C14 Laves phase Re<sub>2</sub>Ho; DFT (r2SCAN); bandwidth of hyperbolic dispersion: 0.00 eV